Calculated properties

We ran TM on a substitutional bismuth impurity at the magnesium site (BiMg) in AlB2-type MgB2 [P6/mmm] (4.17% Bi doping) and found that its N(E) within ~0.4 eV of EF is 0.226 states/eV per atom.
When a sheet of ordered In0.25Ga0.75Se is calculated with HSE06 (remark: doubtful), the E_vac − E_VBM is 6.34 eV.
We ran LDA on a sheet of Hf2VS3Se3 [Cm] (2-layer slab) and found that its magnetic moment per atom is 0.12 μ_B/atom.
We ran PBEsol on the (10-10) surface plane of Ti3IrCo2 [P-3m1] (t_film = 3.7 Å) and found that its average nearest-neighbor distance is 2.328 Å, its film thickness measured between the outermost atomic centers is 2.350 Å and its shortest interatomic distance is 2.134 Å.
When RuRhNi2Cu8 [I4/mmm] is calculated with r2SCAN, the magnetic moment per atom is 0.20 μ_B/atom.
When a neutral scandium vacancy (VSc) (next to 8 Pd and 6 Sc) in Sc4Pd3Zn [P4/mmm] (32-atom supercell, referenced to the pure elements) is calculated with PBEsol, the E_form is 2.44 eV.
We ran vdW-DF3-opt1 on Sc2CuAl [P4/mmm] and found that its N(E) within ~0.4 eV of EF is 0.746 states/eV per atom.
We ran revPBE0 on a substitutional bismuth impurity at the antimony site (BiSb) (site 4 of 6) in In5GaSb6 [Cm] (1 out of 18) and found that its calculated largest eigenvalue gap in the neighborhood of the Fermi level is 0.604 eV and its calculated energy separation between the highest filled and lowest empty states is 0.604 eV.